DFT results

[DFT-r2SCAN] Sn5Si7 (Cm): mean atomic volume = 25.7 A^3/atom
[vdW-DF2] KCuMoN2 (P-4m2), -1.5% [100] uniaxial strain: mean atomic volume = 17.6 A^3/atom